First-principles data

Calculations on cubic perovskite SrCoO3 in No. 221 with PBEsol yield a lattice constant a of 3.777 Å, a density of 5.998 g/cm³, a mean distance to the nearest neighbour of 2.045 Å, a shortest distance from O to its first shell of neighbours of 1.888 Å and a longest distance from O to its first shell of neighbours of 1.888 Å. Experiment gives it a = 3.855 Å (cubic perovskite) and a density of 5.605 g/cm³ (perovskite, from unit-cell volume).
Calculations on SrRu2Mn2O9 in Cmcm with PBE+U yield a lattice constant a of 26.30 Å, a lattice constant b of 5.441 Å and a lattice constant c of 5.441 Å.
Calculations on monoclinic Ni4GeSi3 in No. 6 with PBEsol yield a lattice constant a of 5.137 Å, a lattice constant b of 3.395 Å, a lattice constant c of 5.569 Å, a density of 6.696 g/cm³, a mean distance to the nearest neighbour of 2.278 Å and a β of the conventional cell of 90.06 °.
Calculations on trigonal HfSnS2Se2 in No. 156 with r2SCAN+D3(BJ) yield a lattice constant a of 3.715 Å, a lattice constant c of 12.15 Å, a density of 5.936 g/cm³ and a mean distance to the nearest neighbour of 2.603 Å.